Simulation summary

Pca2_1 HfO2 (001) slab in vacuum (6 cation layers), polar axis c, 1×2 cell, with 2 × (OH⁻ added on the positive face and H⁺ added on the negative face), doped with 2 Al for Hf and 1 O vacancy per 52 Å² cell, dopants in the outermost cation layer at the polarization's negative face by one-shot HSE06 on r²SCAN+rVV10 orbitals and geometries (remark: not checked against measurements) -> Al solution energy referenced to α-Al2O3 and m-HfO2 -0.084 eV per Al